Relaxed structures from a DFT study of Ge on Hf's site near the interface of monoclinic HfO2(001) on amorphous SiO2

They can include metastable forms and reference structures, such as a clean host or a free molecule. Learned potentials proposed many of the starting structures, and made any amorphous part.

A periodic cell (GeHf49O178Si39, charge +2), relaxed in HSE06:
267
Lattice="11.4649 0 0 0.1224 11.5557 0 0 0 26.6217" pbc="T T T"
O 3.404 11.205 0.025
O 10.503 1.799 0.1
O 0.508 3.999 0.067
O 1.029 6.536 0.057
O 8.065 8.765 0.082
O 6.197 4.082 0.289
O 2.799 2.204 0.54
O 9.636 5.346 0.497
O 0.699 9.143 0.483
O 7.486 0.201 0.643
Ge 4.084 6.411 0.617
O 5.749 6.836 0.56
Hf 5.716 11.378 0.667
O 3.289 8.027 1.104
Hf 9.979 9.091 1.088
Hf 0.79 2.215 1.221
Hf 7.763 4.495 1.258
Hf 9.129 0.822 1.429
Hf 4.76 3.136 1.374
Hf 2.325 10.126 1.543
O 3.733 5.017 1.604
Hf 0.147 5.548 1.603
Hf 6.86 7.982 1.683
O 1.164 0.259 1.766
O 8.335 2.697 1.811
O 5.853 9.695 1.864
O 10.602 7.361 1.968
O 5.47 1.424 2.352
O 10.137 10.679 2.406
O 0.924 3.75 2.544
O 7.755 6.17 2.486
O 3.266 8.347 2.497
O 10.834 1.723 2.741
O 8.593 8.68 2.724
O 6.309 4.009 2.81
O 3.833 10.941 2.755
O 1.594 6.232 2.885
O 3.557 2.917 3.16
O 10.293 5.097 3.208
O 8.162 0.567 3.293
O 1.248 9.722 3.267
O 5.826 7.559 3.397
Hf 0.217 0.011 3.703
Hf 7.155 2.301 3.717
Hf 2.577 4.64 3.743
Hf 9.467 6.942 3.72
Hf 4.881 9.39 3.75
Hf 3.963 1.084 4.016
Hf 10.849 3.353 4.177
Hf 6.296 5.684 4.183
Hf 1.674 7.889 4.171
Hf 8.66 10.313 4.15
O 1.939 0.817 4.376
O 8.857 3.032 4.518
O 4.303 5.382 4.465
O 6.653 10.025 4.458
O 11.181 7.539 4.586
O 5.855 1.336 5.02
O 3.597 8.299 5.043
O 1.308 3.665 5.1
O 8.205 5.941 5.116
O 10.545 10.569 5.054
O 11.167 1.478 5.34
O 4.385 10.757 5.327
O 6.606 3.797 5.377
O 2.063 6.094 5.43
O 8.936 8.402 5.365
O 3.589 2.083 5.856
O 10.494 4.392 5.949
O 1.33 8.95 5.929
O 8.27 11.312 5.927
O 5.937 6.638 6
Hf 1.597 1.754 6.306
Hf 6.263 10.981 6.325
Hf 8.476 4.067 6.372
Hf 3.925 6.361 6.383
Hf 10.815 8.624 6.385
Hf 9.898 0.437 6.748
Hf 5.31 2.771 6.729
Hf 3.087 9.668 6.724
Hf 0.756 5.077 6.829
Hf 7.68 7.361 6.808
O 2.125 11.454 7.012
O 8.968 2.25 7.139
O 4.374 4.558 7.141
O 6.707 9.143 7.094
O 11.305 6.866 7.249
O 6.194 1.06 7.65
O 10.864 10.28 7.649
O 1.64 3.355 7.707
O 3.991 7.977 7.706
O 8.558 5.664 7.765
O 0.099 1.288 7.949
O 4.767 10.53 7.914
O 7.009 3.628 7.989
O 2.445 5.917 8.042
O 9.337 8.197 8.028
O 8.814 0.089 8.518
O 4.256 2.438 8.511
O 2.014 9.315 8.493
O 11.145 4.711 8.618
O 6.638 7.037 8.653
Hf 7.9 1.883 8.923
Hf 5.649 8.819 8.942
Hf 1.082 11.116 8.89
Hf 3.317 4.218 8.995
Hf 10.214 6.518 9.094
Hf 4.683 0.608 9.296
Hf 0.146 2.895 9.397
Hf 9.363 9.834 9.385
Hf 7.084 5.217 9.459
Hf 2.471 7.565 9.465
O 2.69 0.278 9.652
O 7.372 9.54 9.723
O 9.626 2.441 9.869
O 5.084 4.887 9.865
O 0.518 7.097 9.93
O 6.573 0.857 10.25
O 11.251 10.149 10.2
O 2.013 3.194 10.303
O 8.957 5.378 10.388
O 4.412 7.75 10.359
O 7.328 3.3 10.534
O 5.122 10.243 10.503
O 0.456 1.002 10.553
O 2.83 5.614 10.642
O 9.686 7.928 10.718
O 4.302 1.64 11.055
O 2.101 8.83 11.103
O 8.96 10.953 11.137
O 11.243 3.868 11.254
Hf 2.306 1.224 11.541
O 6.705 6.125 11.497
Hf 9.206 3.622 11.603
Hf 4.697 5.919 11.644
Hf 7.048 10.466 11.611
Hf 0.107 8.245 11.729
Hf 6.115 2.206 11.807
Hf 10.749 11.537 11.848
Hf 3.848 9.47 11.899
Hf 1.543 4.601 12.05
O 3.006 11.139 12.317
Hf 8.393 7.037 12.41
O 7.504 8.764 12.369
O 5.001 3.87 12.495
O 1.457 6.87 12.586
O 10.998 9.831 12.705
O 9.623 1.657 12.79
O 7.197 0.675 12.873
O 2.536 2.9 12.851
O 7.604 3.07 13.043
O 4.006 7.687 12.97
O 9.328 4.951 13.081
O 5.439 10.521 13.077
O 0.687 0.652 13.157
O 10.469 7.067 13.169
O 3.276 5.383 13.282
O 4.775 1.611 13.588
Si 3.989 3.122 13.559
O 0.447 4.775 13.65
Si 2.717 6.881 13.598
Si 8.239 1.704 13.652
Si 10.565 5.58 13.943
Si 5.028 0.065 14.238
O 1.603 9.831 14.266
O 8.062 6.931 14.37
Si 0.825 11.287 14.482
O 3.893 3.513 15.074
O 2.326 7.421 15.066
O 10.783 11.009 15.059
O 3.909 11.077 15.065
O 8.199 1.676 15.268
O 6.136 0.256 15.38
O 10.388 5.372 15.534
Si 1.626 8.809 15.54
O 8.977 9.086 15.573
O 1.506 0.414 15.729
Si 8.222 7.651 15.79
O 11.548 8.638 15.954
Si 10.363 9.759 16.017
Si 6.893 1.383 16.241
Si 2.901 11.14 16.311
O 6.006 2.736 16.44
O 6.761 7.864 16.414
Si 4.617 3.584 16.506
O 2.464 9.61 16.68
O 4.795 5.159 16.789
O 9.005 6.855 16.991
Si 10.239 5.82 17.078
O 3.55 2.976 17.542
O 10.26 10.306 17.514
O 3.427 0.333 17.569
O 0.131 6.548 17.57
O 7.215 0.767 17.696
O 4.57 7.71 17.66
Si 6.078 8.316 17.787
Si 4.192 6.152 17.924
O 6.321 9.898 17.89
O 2.611 5.986 18.082
O 10.024 4.637 18.207
Si 3.1 1.694 18.392
O 1.53 1.7 18.731
Si 7.053 11.075 18.719
Si 1.199 6.346 18.754
Si 10.084 10.572 19.08
O 6.659 7.677 19.176
O 4.935 5.675 19.278
O 8.489 10.681 19.374
O 10.767 0.355 19.461
O 1.342 7.691 19.62
O 4.005 1.719 19.714
Si 10.728 4.347 19.67
O 0.665 5.155 19.706
Si 0.407 1.447 19.87
O 10.766 9.371 19.937
O 5.988 11.388 19.89
O 11.039 2.811 20.017
Si 6.136 6.422 20.038
O 7.357 5.412 20.298
Si 0.748 8.891 20.484
O 1.846 10.092 20.466
Si 4.845 0.77 20.698
O 9.796 4.843 20.903
O 1.2 0.963 21.228
Si 8.33 4.992 21.51
O 5.497 6.821 21.491
O 5.841 1.692 21.565
Si 2.23 11.207 21.585
O 3.829 11.521 21.565
O 5.231 4.188 22.002
O 0.584 8.44 22.046
O 7.756 3.593 22.158
Si 6.26 2.996 22.379
Si 5.069 5.696 22.559
O 8.309 6.195 22.632
O 1.775 10.558 23.038
O 3.578 5.805 23.127
Si 0.798 9.294 23.389
O 6.051 2.522 23.931
O 6.037 5.843 23.858
Si 7.425 6.638 23.915
O 10.827 9.772 23.958
O 7.137 8.196 24.196
O 10.158 0.67 24.327
O 11.296 2.945 24.407
O 1.752 4.682 24.433
O 8.329 10.405 24.521
O 3.528 1.456 24.599
Si 3.254 5.182 24.575
O 1.332 8.341 24.618
O 10.736 5.436 24.718
Si 9.863 10.735 24.796
Si 4.809 2.442 24.922
O 4.15 3.918 25.081
Si 0.365 4.309 25.081
Si 11.113 1.581 25.202
O 8.229 6.159 25.247
Si 7.337 9.38 25.283
O 3.483 6.366 25.64
O 1.134 1.03 25.684
Si 9.747 6.182 25.726
O 6.002 10.124 25.756
O 10.403 7.72 25.894
Si 2.763 1.037 25.965
Si 0.641 7.921 26.011
O 5.215 1.773 26.372
O 10.061 10.701 26.415

A periodic cell (GeHf49O178Si39, charge +1, net moment 1 μB), relaxed in HSE06:
267
Lattice="11.4649 0 0 0.1224 11.5557 0 0 0 26.6217" pbc="T T T"
O 0.527 4.048 0.026
O 10.485 1.826 0.059
O 1.073 6.647 0.082
O 7.955 8.909 0.144
O 3.447 11.269 0.09
O 5.85 4.404 0.221
O 3.019 8.568 0.23
Ge 4.62 5.754 0.322
O 2.78 2.241 0.498
O 5.715 7.039 0.493
O 0.661 9.226 0.525
O 7.447 0.262 0.583
O 9.614 5.258 0.571
Hf 5.698 11.356 0.604
Hf 10.026 9.004 0.967
Hf 7.69 4.553 1.15
Hf 0.747 2.242 1.209
Hf 9.111 0.804 1.374
Hf 4.627 3.023 1.457
O 3.737 4.93 1.603
Hf 0.176 5.601 1.573
Hf 2.363 10.131 1.623
O 8.221 2.749 1.671
Hf 6.843 8.05 1.708
O 1.158 0.346 1.79
O 5.799 9.741 1.847
O 10.638 7.353 1.999
O 5.438 1.397 2.379
O 7.717 6.128 2.425
O 10.08 10.704 2.387
O 0.922 3.77 2.523
O 3.161 8.491 2.6
O 10.76 1.784 2.701
O 6.256 4.003 2.727
O 8.605 8.651 2.713
O 3.816 10.999 2.812
O 1.595 6.243 2.896
O 8.125 0.6 3.247
O 3.483 2.869 3.176
O 10.332 5.128 3.23
O 1.143 9.781 3.291
O 5.82 7.565 3.406
Hf 0.161 0.042 3.665
Hf 7.121 2.314 3.67
Hf 2.554 4.668 3.739
Hf 9.504 6.959 3.714
Hf 4.78 9.358 3.728
Hf 3.931 1.056 4.068
Hf 10.832 3.38 4.146
Hf 1.734 7.955 4.115
Hf 8.635 10.324 4.092
Hf 6.28 5.683 4.156
O 1.898 0.814 4.415
O 6.623 10.031 4.424
O 8.825 3.069 4.461
O 4.297 5.368 4.46
O 11.198 7.571 4.574
O 5.839 1.353 5.021
O 10.504 10.588 5.044
O 1.288 3.675 5.094
O 8.191 5.947 5.087
O 3.623 8.264 5.14
O 11.123 1.498 5.326
O 6.579 3.804 5.34
O 4.355 10.745 5.339
O 2.062 6.091 5.424
O 8.933 8.407 5.362
O 3.564 2.08 5.892
O 10.474 4.392 5.949
O 1.34 8.983 5.912
O 8.245 11.325 5.893
O 5.935 6.623 5.996
Hf 1.561 1.752 6.296
Hf 8.459 4.076 6.332
Hf 10.828 8.637 6.349
Hf 6.258 10.969 6.288
Hf 3.915 6.373 6.376
Hf 9.873 0.435 6.711
Hf 5.3 2.772 6.716
Hf 3.078 9.666 6.745
Hf 0.748 5.085 6.803
Hf 7.68 7.365 6.778
O 2.119 11.464 7.035
O 8.936 2.25 7.105
O 4.361 4.557 7.137
O 6.699 9.141 7.087
O 11.298 6.875 7.236
O 6.181 1.058 7.639
O 10.855 10.294 7.638
O 1.627 3.366 7.706
O 8.549 5.666 7.745
O 3.98 7.969 7.75
O 0.078 1.3 7.939
O 4.766 10.526 7.92
O 6.996 3.637 7.967
O 2.432 5.924 8.037
O 9.333 8.203 8.025
O 8.795 0.091 8.499
O 4.261 2.445 8.522
O 1.99 9.315 8.501
O 11.137 4.722 8.612
O 6.638 7.041 8.648
Hf 7.888 1.886 8.893
Hf 5.648 8.818 8.936
Hf 1.068 11.126 8.878
Hf 3.309 4.222 8.976
Hf 10.212 6.527 9.074
Hf 4.68 0.607 9.28
Hf 0.14 2.907 9.378
Hf 7.081 5.22 9.429
Hf 9.359 9.843 9.361
Hf 2.471 7.564 9.458
O 2.685 0.273 9.657
O 7.374 9.536 9.724
O 9.616 2.452 9.849
O 5.081 4.903 9.852
O 0.511 7.108 9.924
O 6.569 0.856 10.236
O 11.24 10.148 10.196
O 2.007 3.194 10.301
O 8.948 5.382 10.377
O 4.412 7.751 10.374
O 0.449 1.006 10.547
O 7.318 3.303 10.514
O 5.121 10.242 10.504
O 2.823 5.615 10.631
O 9.68 7.923 10.727
O 4.3 1.631 11.056
O 2.096 8.836 11.104
O 8.955 10.961 11.126
O 11.236 3.877 11.245
Hf 2.306 1.222 11.529
O 6.707 6.133 11.502
Hf 9.2 3.636 11.579
Hf 4.701 5.93 11.624
Hf 7.047 10.465 11.6
Hf 0.102 8.25 11.72
Hf 6.113 2.207 11.785
Hf 10.743 11.537 11.836
Hf 3.842 9.474 11.895
Hf 1.542 4.6 12.034
O 3.001 11.145 12.33
Hf 8.399 7.044 12.402
O 7.513 8.771 12.38
O 4.999 3.866 12.475
O 1.456 6.873 12.577
O 10.99 9.836 12.708
O 9.621 1.659 12.779
O 2.534 2.899 12.849
O 7.191 0.68 12.864
O 7.6 3.077 13.024
O 4.003 7.701 12.977
O 9.335 4.947 13.084
O 5.441 10.521 13.074
O 0.668 0.644 13.163
O 10.475 7.066 13.172
O 3.279 5.387 13.263
Si 3.992 3.123 13.542
O 4.77 1.611 13.591
Si 8.235 1.712 13.631
O 0.455 4.774 13.646
Si 2.717 6.88 13.584
Si 10.572 5.578 13.942
Si 5.027 0.064 14.23
O 1.597 9.816 14.265
O 8.088 6.937 14.379
Si 0.816 11.273 14.48
O 3.922 3.543 15.054
O 2.327 7.403 15.062
O 10.79 10.993 15.101
O 3.92 11.06 15.069
O 8.196 1.687 15.251
O 6.134 0.259 15.376
O 10.413 5.371 15.544
Si 1.624 8.789 15.532
O 8.974 9.095 15.618
O 1.513 0.403 15.72
Si 8.242 7.644 15.803
O 11.548 8.604 15.947
Si 10.378 9.738 16.051
Si 6.899 1.385 16.228
Si 2.901 11.122 16.303
O 6.008 2.735 16.448
O 6.778 7.823 16.438
Si 4.619 3.584 16.497
O 2.461 9.592 16.674
O 4.789 5.153 16.816
O 9.043 6.859 17.003
Si 10.273 5.821 17.091
O 3.534 2.957 17.502
O 3.414 0.311 17.572
O 0.174 6.533 17.59
O 10.319 10.239 17.57
O 7.242 0.762 17.678
O 4.597 7.706 17.7
Si 6.11 8.305 17.806
O 6.36 9.888 17.881
Si 4.223 6.146 17.967
O 10.039 4.657 18.241
O 2.646 5.995 18.172
Si 3.096 1.685 18.373
O 1.529 1.71 18.726
Si 7.08 11.075 18.707
Si 1.215 6.353 18.803
Si 10.111 10.556 19.123
O 6.698 7.688 19.202
O 5.009 5.662 19.295
O 8.509 10.685 19.377
O 10.784 0.354 19.471
O 4.018 1.727 19.683
Si 10.735 4.357 19.707
O 0.675 5.159 19.748
O 1.322 7.697 19.673
Si 0.417 1.455 19.875
O 6 11.393 19.863
O 11.04 2.814 20.025
O 10.772 9.387 20.043
Si 6.186 6.434 20.071
O 7.416 5.449 20.364
O 1.858 10.102 20.495
Si 0.765 8.898 20.567
Si 4.858 0.778 20.669
O 9.823 4.845 20.961
O 1.225 0.986 21.225
O 5.855 1.7 21.531
O 5.519 6.833 21.51
O 3.85 11.537 21.546
Si 8.358 4.978 21.584
Si 2.249 11.23 21.598
O 5.267 4.193 21.996
O 0.673 8.453 22.134
O 7.78 3.552 22.163
Si 6.275 2.982 22.376
Si 5.054 5.697 22.551
O 8.297 6.109 22.771
O 3.532 5.805 23.034
O 1.815 10.616 23.059
Si 0.904 9.317 23.48
O 6.065 2.48 23.918
O 5.953 5.83 23.899
Si 7.384 6.537 24.045
O 10.932 9.748 24.062
O 10.172 0.646 24.294
O 1.624 4.795 24.325
O 7.176 8.103 24.308
O 11.289 2.95 24.381
Si 3.167 5.122 24.448
O 8.378 10.332 24.47
O 3.568 1.328 24.609
O 1.588 8.451 24.683
O 4.026 3.802 24.826
O 10.604 5.425 24.766
Si 9.893 10.712 24.804
Si 4.794 2.384 24.881
Si 0.29 4.346 25.055
Si 11.105 1.583 25.172
Si 7.337 9.391 25.286
O 8.07 5.904 25.397
O 3.556 6.131 25.644
O 5.992 10.196 25.636
O 1.127 1.026 25.656
Si 9.637 6.162 25.817
Si 2.742 1.025 25.972
O 10.033 7.682 26.011
Si 1.488 8.109 26.262
O 5.25 1.873 26.378
O 10.026 10.755 26.425

A periodic cell (GeHf49O178Si39, charge +1, net moment 1 μB), relaxed in HSE06:
267
Lattice="11.4649 0 0 0.1224 11.5557 0 0 0 26.6217" pbc="T T T"
O 3.41 11.19 0.046
O 10.493 1.777 0.105
O 0.5 3.983 0.064
O 1.027 6.523 0.052
O 8.052 8.754 0.089
O 6.198 4.104 0.273
O 2.793 2.205 0.523
O 9.632 5.332 0.491
O 0.646 9.143 0.498
Ge 3.981 6.538 0.567
O 5.68 6.879 0.591
O 7.454 0.204 0.662
O 3.236 8.179 0.69
Hf 5.67 11.373 0.714
Hf 9.97 9.091 1.093
Hf 0.788 2.181 1.228
Hf 4.737 3.194 1.346
Hf 7.755 4.507 1.258
Hf 9.098 0.826 1.431
O 3.693 5.091 1.557
Hf 0.145 5.538 1.603
Hf 2.369 10.006 1.568
Hf 6.835 7.979 1.694
O 1.176 0.251 1.771
O 8.319 2.708 1.814
O 5.864 9.703 1.9
O 10.578 7.343 1.952
O 5.469 1.48 2.35
O 10.104 10.693 2.399
O 0.92 3.743 2.542
O 7.75 6.178 2.484
O 10.819 1.728 2.742
O 3.223 8.456 2.716
O 8.593 8.683 2.738
O 3.869 10.993 2.734
O 6.293 4.039 2.803
O 1.567 6.244 2.895
O 3.55 2.95 3.142
O 10.289 5.097 3.21
O 8.143 0.583 3.304
O 1.173 9.725 3.255
O 5.841 7.573 3.44
Hf 0.224 0.009 3.671
Hf 7.136 2.319 3.705
Hf 2.575 4.667 3.728
Hf 9.482 6.954 3.718
Hf 4.83 9.382 3.763
Hf 3.961 1.107 3.991
Hf 8.644 10.322 4.145
Hf 10.85 3.354 4.168
Hf 6.292 5.7 4.183
Hf 1.736 7.921 4.171
O 1.938 0.831 4.376
O 8.851 3.045 4.513
O 4.3 5.4 4.474
O 6.648 10.034 4.476
O 11.193 7.569 4.569
O 5.845 1.34 5.016
O 1.308 3.683 5.096
O 8.207 5.948 5.118
O 10.532 10.586 5.051
O 3.646 8.274 5.186
O 11.168 1.493 5.345
O 4.362 10.764 5.331
O 6.6 3.797 5.375
O 2.067 6.107 5.438
O 8.938 8.407 5.377
O 3.586 2.104 5.848
O 1.343 8.994 5.92
O 8.264 11.321 5.939
O 10.494 4.398 5.951
O 5.948 6.62 6.033
Hf 1.6 1.76 6.292
Hf 6.259 10.981 6.31
Hf 8.476 4.075 6.357
Hf 3.927 6.381 6.396
Hf 10.832 8.637 6.36
Hf 9.901 0.443 6.73
Hf 5.306 2.775 6.719
Hf 0.761 5.085 6.811
Hf 7.69 7.368 6.803
Hf 3.098 9.673 6.755
O 2.134 11.471 7.028
O 8.967 2.256 7.135
O 4.373 4.557 7.148
O 6.703 9.143 7.105
O 11.31 6.876 7.242
O 10.869 10.293 7.646
O 6.194 1.068 7.65
O 1.641 3.365 7.706
O 8.565 5.67 7.768
O 3.992 7.972 7.778
O 4.773 10.534 7.925
O 0.098 1.3 7.952
O 7.013 3.638 7.989
O 2.445 5.924 8.048
O 9.346 8.207 8.034
O 8.821 0.099 8.521
O 4.253 2.437 8.514
O 2.002 9.318 8.505
O 11.149 4.721 8.618
O 6.655 7.046 8.674
Hf 7.904 1.888 8.91
Hf 1.081 11.128 8.884
Hf 3.321 4.222 8.985
Hf 5.66 8.82 8.951
Hf 10.223 6.527 9.083
Hf 4.691 0.613 9.291
Hf 0.152 2.905 9.384
Hf 7.093 5.219 9.448
Hf 9.373 9.846 9.371
Hf 2.486 7.568 9.469
O 2.698 0.273 9.662
O 7.386 9.547 9.73
O 9.631 2.451 9.866
O 5.09 4.894 9.868
O 0.525 7.107 9.929
O 6.579 0.859 10.25
O 11.254 10.152 10.202
O 2.016 3.197 10.303
O 8.96 5.386 10.394
O 4.426 7.751 10.394
O 7.333 3.303 10.532
O 5.131 10.244 10.511
O 0.461 1.007 10.554
O 2.835 5.616 10.643
O 9.693 7.926 10.729
O 4.31 1.644 11.057
O 2.109 8.836 11.112
O 8.967 10.959 11.14
O 11.248 3.877 11.254
Hf 2.315 1.222 11.534
O 6.713 6.125 11.511
Hf 9.213 3.63 11.593
Hf 4.707 5.927 11.641
Hf 7.058 10.466 11.609
Hf 0.114 8.248 11.724
Hf 6.124 2.209 11.801
Hf 10.755 11.538 11.843
Hf 3.855 9.47 11.906
Hf 1.551 4.601 12.041
O 3.018 11.146 12.331
Hf 8.407 7.037 12.396
O 7.517 8.764 12.374
O 5.008 3.867 12.5
O 1.464 6.873 12.584
O 11.009 9.836 12.709
O 9.631 1.657 12.794
O 2.54 2.898 12.848
O 7.201 0.678 12.875
O 7.611 3.074 13.042
O 4.008 7.699 12.993
O 9.341 4.949 13.084
O 5.45 10.515 13.085
O 0.69 0.651 13.161
O 10.482 7.068 13.174
O 3.284 5.386 13.283
O 4.78 1.607 13.59
Si 8.245 1.707 13.647
Si 3.993 3.115 13.552
Si 2.72 6.88 13.599
O 0.462 4.776 13.652
Si 10.578 5.579 13.94
Si 5.032 0.062 14.236
O 1.605 9.824 14.271
O 8.082 6.929 14.367
Si 0.825 11.281 14.479
O 3.889 3.498 15.072
O 2.318 7.41 15.072
O 10.785 11.007 15.066
O 3.915 11.073 15.069
O 8.2 1.677 15.267
O 6.137 0.252 15.382
O 10.402 5.366 15.536
Si 1.626 8.802 15.543
O 8.976 9.088 15.588
O 1.507 0.406 15.731
Si 8.234 7.643 15.787
O 11.549 8.638 15.965
Si 10.365 9.759 16.025
Si 6.896 1.38 16.237
Si 2.903 11.133 16.309
O 6.008 2.733 16.442
O 6.77 7.836 16.416
Si 4.616 3.577 16.5
O 2.469 9.602 16.682
O 4.787 5.155 16.772
O 9.023 6.854 16.991
Si 10.255 5.817 17.078
O 3.555 2.97 17.543
O 10.266 10.31 17.522
O 3.426 0.326 17.571
O 0.148 6.542 17.571
O 7.217 0.761 17.694
O 4.582 7.701 17.667
Si 6.096 8.296 17.789
Si 4.202 6.141 17.921
O 6.35 9.877 17.882
O 2.623 5.983 18.1
O 10.035 4.641 18.215
Si 3.105 1.687 18.394
O 1.536 1.7 18.736
Si 7.059 11.066 18.715
Si 1.208 6.348 18.762
Si 10.09 10.576 19.088
O 6.673 7.656 19.179
O 4.962 5.645 19.258
O 8.494 10.686 19.38
O 10.772 0.36 19.469
O 1.346 7.698 19.62
O 4.013 1.711 19.713
Si 10.734 4.353 19.682
O 0.671 5.162 19.718
Si 0.415 1.45 19.878
O 10.772 9.375 19.945
O 5.976 11.362 19.873
O 11.049 2.815 20.022
Si 6.15 6.396 20.036
O 7.372 5.39 20.301
Si 0.754 8.894 20.494
O 1.851 10.096 20.47
Si 4.853 0.757 20.695
O 9.805 4.845 20.917
O 1.209 0.966 21.232
O 5.878 1.668 21.539
Si 8.336 4.983 21.528
O 5.491 6.79 21.478
Si 2.233 11.207 21.596
O 3.835 11.519 21.568
O 5.266 4.154 21.98
O 0.594 8.438 22.051
O 7.78 3.572 22.17
Si 6.284 2.963 22.381
Si 5.067 5.657 22.544
O 8.293 6.192 22.638
O 1.768 10.557 23.04
O 3.56 5.722 23.065
Si 0.789 9.293 23.401
O 6.024 5.824 23.847
O 6.054 2.463 23.918
Si 7.404 6.631 23.928
O 10.807 9.769 23.937
O 7.1 8.184 24.216
O 10.141 0.656 24.326
O 11.267 2.922 24.411
O 1.733 4.63 24.402
Si 3.241 5.118 24.529
O 8.307 10.38 24.512
O 3.533 1.39 24.603
O 1.32 8.352 24.631
O 10.728 5.418 24.713
Si 9.839 10.721 24.792
Si 4.807 2.386 24.913
O 4.143 3.858 25.022
Si 0.352 4.285 25.081
Si 11.101 1.558 25.21
O 8.224 6.149 25.246
Si 7.313 9.375 25.305
O 3.502 6.301 25.557
O 1.127 1.011 25.678
Si 9.746 6.172 25.725
O 5.989 10.131 25.784
O 10.399 7.706 25.886
Si 2.757 1.006 25.98
Si 0.64 7.921 26.031
O 5.214 1.778 26.381
O 10.032 10.689 26.405
